DFT results

DFT-PBEsol gives YZrN₂ in P4/mmm, no. 123 (remark: without LO-TO splitting) a highest zone-center phonon frequency of 527 cm⁻¹.